Compound & Case & Functional & Remark & Result \\
\hline
a 2-atom Fe cluster on bare tetragonal W2N(001), of the β-Mo2N type & lowest form found, including any reaction with the surface & GGA-PBEsol & it reacts with the surface, and a lower structure may well be missing; its magnetic state differs between methods; the surface is metastable, as it has a lower form & shortest Fe-Fe distance within the cluster 2.50 Å; shortest distance to a surface N atom 1.80 Å; net Bader charge on the cluster -0.23 e; net Hirshfeld spin moment on the cluster 2.4 μB; adhesion energy against the free cluster frozen in this shape (positive if bound) 9.16 eV \\
cluster of 3 Fe atoms on the bare TaC(100) surface & most stable 3D or vertical isomer & r²SCAN+rVV10 & - & shortest Fe-Fe distance within the cluster 2.28 Å; shortest distance to a surface C atom 2.03 Å; net Bader charge on the cluster 0.29 e; net Hirshfeld spin moment on the cluster 8.7 μB; adhesion energy against the free cluster frozen in this shape (positive if bound) 4.85 eV \\
4-atom Fe cluster on the Ti(0001) surface & most stable 3D or vertical isomer & GGA-PBEsol & includes a change of the slab's own moment; the program warned about an electronic state; the slab's magnetism may be an artefact; its magnetic state differs between methods & shortest Fe-Fe distance within the cluster 2.25 Å; shortest distance to a surface Ti atom 2.24 Å; net Hirshfeld spin moment on the cluster 6.7 μB; adhesion energy against the free cluster frozen in this shape (positive if bound) 9.96 eV \\
a 4-atom Fe cluster on bare MgO(100) & lowest heaped or upright form & r²SCAN+rVV10 & - & shortest Fe-Fe distance within the cluster 2.28 Å; shortest distance to a surface O atom 1.95 Å; net Bader charge on the cluster -0.16 e; net Hirshfeld spin moment on the cluster 13.6 μB; adhesion energy against the free cluster frozen in this shape (positive if bound) 2.68 eV \\